With PBEsol, we obtain for tetragonal W2Rh3Zn(110) (P4/mmm, no. 123) (3.9 Å thick film) an E_vac − E_F of 4.8 eV.
Calculations on a (100) slab of NiAgZn4 (~13 Å thick ({001} of the parent tetragonal lattice), outermost Zn replaced by Li) with PBEsol yield an E_vac − E_F of 3.0 eV.
Calculations on cubic SrRhAs(001) (P213, no. 198) (13.0 Å thick film) with r²SCAN+SOC yield an E_vac − E_F of 3.4 eV.
With WC, we obtain for tetragonal AgIn2AsSe2(100) (I-4m2, no. 119) (8.5 Å thick film) an E_vac − E_F of 4.7 eV.
Calculations on tetragonal MnCu3Al4(110) (P4/mmm, no. 123) (10.3 Å thick film) with HISS yield an E_vac − E_F of 4.5 eV.
Calculations on C40 VSi2(11-20) (9.8 Å thick film) with rev-vdW-DF2 yield an E_vac − E_F of 4.5 eV. Experiment gives VSi2 (P6222) a work function of 3.2 eV (298 K).
Calculations on hexagonal Ru5Rh(11-20) (P-6m2, no. 187) (5.4 Å thick film) with SOGGA yield an E_vac − E_F of 4.6 eV.
With HSE06, we obtain for orthorhombic YWO4(010) (Cmmm, no. 65) (10.3 Å thick film) an E_vac − E_F of 3.7 eV.
With PBEsol, we obtain for monoclinic Y5TeSe5(010) (C2/m, no. 12) (8.6 Å thick film) an E_vac − E_F of 3.1 eV.
With HSE06, we obtain for hexagonal Hf2NiAsP(10-10) (P63/mmc, no. 194) (9.8 Å thick film) an E_vac − E_F of 3.9 eV.
With HSE06, we obtain for orthorhombic Ti3CN2(110) (Cmcm, no. 63) (8.0 Å thick film) an E_vac − E_F of 3.6 eV.
With HSE12s, we obtain for hexagonal Ta2MoCrN4(11-20) (P-6m2, no. 187) (5.7 Å thick film) (remark: doubtful: this k-mesh is coarse for a metal) an E_vac − E_F of 3.6 eV.
With BEEF-vdW, we obtain for the (10-10) surface of Sc6ZnBi2 (P-62m) (6.7 Å film) an E_vac − E_F of 3.6 eV.
With LDA, we obtain for the (100) surface of Ta3NbV (C2/m) (13.2 Å film) an E_vac − E_F of 3.6 eV.
Calculations on the (11-20) surface of V4InC2Sb (P-6m2) (7.7 Å film) with HISS yield an E_vac − E_F of 4.1 eV.
With LDA, we obtain for a sheet of W2STe3 (Pm) (2 layers) (remark: doubtful) an E_vac − E_F of 4.6 eV.